Computed values

When Sn_i in amorphous W₃₉Si₂₃N₃₈ (optimized from starting points in the largest free-volume pockets, avg. over sites) is calculated with PBEsol on r2SCAN geometries (remark: not checked against measurements; a learned potential made the glass; an estimate, as the glass settled further at some sites; the glass settled further at some sites), the solution energy (against bulk Sn) is 0.68 eV.

We ran r2SCAN+rVV10 on a gain peak (mostly the O-H stretch of weakly hydrogen-bonded OH bonded to Si; the highest in wavenumber of 3 such) in the infrared difference spectrum (after less before, reacting groups only, field normal to the surface, 20 cm-1 line width) of the step Zr-O-H* + HfCl4 → Zr-O-HfCl3* + HCl (earlier: ZrCl4 binds at O-H and loses Cl as HCl, then H2O replaces the grafted group's Cl with OH, releasing HCl (three times)) on low-cristobalite SiO₂(101) (single-silanol coverage: 4.9 nm⁻²) (in-plane cell area of 1.6 nm²) (remark: not checked against measurements; the product may have lower forms) and found that its infrared intensity gained (per cell, as that of one line of the same height) is 11 km/mol.

We ran ωB97M-V/SMD//B3LYP-D4 on the reaction of SiHF₂-SiH₃ with H₂O₂/HCl in water (Si-Si bond oxidation, silicon cluster model) (microsolvated by 3 additional waters, 1 M etchant with its components preassociated, oxidation via a stepwise route) (remark: this method missed its lab check) and found that its Gibbs energy barrier at 25 °C (largest rise from the reactants or any minimum reached first) is 77.0 kJ/mol and its log10 of the Eyring rate per bond in s⁻¹ (25 °C, 1 mol/L of preassociated etchant) is -0.7.

When Ge(C)–V(C) in diamond (carbon) (charge +1, spin 1/2, about C2h symmetry, nucleus: C with 3 C at 1.51 to 1.53 Å and 1 Ge at 2.02 Å, with the most spin, mean of 2 alike) is calculated with r2SCAN on HSE06 geometries (remark: in a test radical the isotropic part was over 25% off the all-electron value), the isotropic ¹³C hyperfine coupling a is 88.6 MHz and the axial ¹³C hyperfine coupling b (A∥ = a + 2b) is 25.4 MHz.

When the reaction H2O* → OH* + H* on Ru(10-15) precovered with 1.8 (Cp) per nm² (1.69 nm² cell) is calculated with r2SCAN+rVV10//rev-vdW-DF2 (remark: the same calculation in rev-vdW-DF2 missed its lab check on clean surfaces' barriers; the clean surface's cell may differ in width), the energy of the transition state less that on the clean surface, both relative to the gas is 0.35 eV.

When fluorine trapped by the molybdenum vacancy in MoSi₂ (molybdenum disilicide) in I4/mmm, No. 139 (vacancy creation plus F insertion beside 1 Si, HF dissociating to supply F and give off H₂, removed Mo at the pure element's chemical potential) is calculated with PBEsol on rescaled r2SCAN geometries (remark: not checked against measurements; vacancy energies converge slowly with the cell's size in this crystal), the solution energy (without zero-point energy) is 4.92 eV and the solution energy (with zero-point energy from r2SCAN) is 4.87 eV.

When a short-circuited W(110)/wurtzite Ga₀.₆₇Sc₀.₃₃N(0001)/W(110) capacitor (8 cation planes thick, ordered alloy with zigzag chains of the rarer cation, bcc W strained to fit the film, single domain, planes counted from the interface that the polarization points away from) is calculated with r2SCAN+rVV10 (remark: not checked against measurements; an interface reacted), the out-of-plane polar cation-anion offset in cation plane 7 is 0.60 Å and the out-of-plane polar cation-anion offset in cation plane 8 is 0.64 Å.

We ran r2SCAN+rVV10 on an isolated Co atom adsorbed on Mo(110) covered by two pseudomorphic Nb overlayers (remark: functionals disagree on its spin; the added element's arrangement is assumed) and found that its distance to the nearest Nb atom (at its lowest site) is 2.51 Å, its height above the clean surface's outermost atom (at its lowest site) is 1.88 Å, its Bader charge (at its lowest site) is -0.40 e and its magnitude of its Hirshfeld spin moment (at its lowest site) is 1.88 μB.

When a Cᵢ center in Ni₂Al₃ in P-3m1, No. 164 (secondary low-energy site, 5-fold Al coordination of C, distorted Ni sublattice, 0.71 Å off the nearest ideal Ni site) is calculated with r2SCAN meta-GGA (remark: rough, from a coarse k-mesh), the relaxation volume is -0.7 Å³.

We ran HISS on a Mn(Mg) center in rock-salt magnesium oxide (μ_tot(q = +2) = 3 μB, μ_tot(q = +1) = 4 μB) (remark: such values missed their lab check) and found that its vertical emission energy if radiative (electron capture at charge +2) is 4.13 eV, its vertical photoionization energy (electron release from charge +1) is 7.56 eV, its vertical emission energy if radiative (hole capture at charge +1) is 0.25 eV and its vertical photoionization energy (hole release from charge +2) is 3.68 eV.

When a silicon dangling bond back-bonded to three N atoms with an O atom added, near the interface of Si₃N₄ on the polar faces of Al₀.₂₅Ga₀.₇₅N (amorphous Si₃N₄ on Al₀.₂₅Ga₀.₇₅N(000-1) (N face), interface no. 2, 1.0 Å from the interface into the Si₃N₄) is calculated with HSE06 hybrid DFT (remark: one site in one model; the passivant also bonds to other atoms; its rebonding leaves an atom further out short of a bond), the net spin moment (charge state +1) is 0.00 μB, the length of the O atom's shortest bond, to Si (charge state +1) is 1.687 Å and the intrinsic atomic orbital (IAO) charge of the O atom (charge state +1) is -0.89 e.

When a K(Si) center in diamond cubic silicon (neutral charge state, spin S = 1/2, off-site relaxation of potassium) is calculated with r2SCAN + T-matrix and Boltzmann transport (remark: this method missed its lab check; leaves out scattering by the defect's spin or reorientation; rough, as an atom is too loosely held to be harmonic), the threshold defect concentration (lowering the lattice thermal conductivity at 300 K by 10%) is 1.9e+18 cm⁻³ and the threshold defect concentration (lowering the lattice thermal conductivity at 300 K by 50%) is 3.2e+19 cm⁻³.

When diamond (Fd-3m) with As on 3.12% of the C sites (5.5×10²¹ cm⁻³) (periodic array of neutral dopants, at the undoped r2SCAN lattice, no spin-orbit coupling) is calculated with HSE06 on r2SCAN geometries (remark: not checked against measurements), the dopant scattering potential for electrons (rms matrix element times cell volume, between states 1.25 Å⁻¹ apart and 0.34 eV from the band edge) is 15 eV Å³.

When a short-circuited Pt(111)/wurtzite Al₀.₆₇Sc₀.₃₃N(0001)/Pt(111) capacitor (8 cation planes thick, ordered alloy with zigzag chains of the rarer cation, fcc Pt strained to fit the film, abrupt single-domain model, with 1 N removed and 1 O added for each outermost cation at its top interface, polarized toward the top interface, planes counted from the interface that the polarization points away from) is calculated with r2SCAN+rVV10 (remark: not checked against measurements), the mean cation Bader charge in cation plane 7 is 2.25 e and the mean cation Bader charge in cation plane 8 is 2.14 e.

We ran r2SCAN ΔSCF on r2SCAN+rVV10 geometries on a surface Hf atom (bonded to 3 O and 2 F, and to F of the adsorbate; 3.4 Å below the adsorbate-free surface's top heavy atom) beside reacted NF3 (split into NO (with O from the slab, with no bond to the surface) and 3 × F (on Hf)) on amorphous HfO2 with 6.7 F per nm² (coverage 0.84 per nm²) (remark: its lab check passed, but had no case like this; one small patch, and a learned potential made the glass; the surface is metastable, as it has a lower form; other products may be lower; less sure for a transition metal in a compound) and found that its core-level Hf 4f7/2 binding-energy shift (relative to the substrate's own line) is 1.16 eV, its initial-state part of the Hf 4f7/2 shift (relative to the substrate's own line) is 0.90 eV and its final-state (screening) part of the Hf 4f7/2 shift (relative to the substrate's own line) is 0.26 eV.

When substitutional Pd at a site 4.3 Å below the Rh(111) surface is calculated with r2SCAN+rVV10 on rescaled rev-vdW-DF2 geometries (remark: the same calculation in rev-vdW-DF2 missed its lab check on pure metals; the slab may have a lower magnetic state), the substitution energy (Pd taken from solid Pd, Rh returned to solid Rh) is 0.32 eV.